HSE06 hybrid DFT predicts that C on Al's site next to interstitial O in alpha-Al2O3 [R-3c] (charge +2, spin 1/2, about C1 symmetry, nucleus: Al with 6 O at 1.79 to 2.10 Å, 1.93 Å from the atom with the most spin) has a ²⁷Al quadrupolar coupling constant of 3.05 MHz, a η_Q of 0.55, an atomic spin population (Voronoi partitioning) of -0.006 electrons, an integrated s spin density inside the atomic PAW sphere of -0.002 electrons, a net p-electron spin within the atom's projector augmented-wave sphere of -0.003 electrons and a d-orbital spin population in the atom's PAW sphere of -0.001 electrons.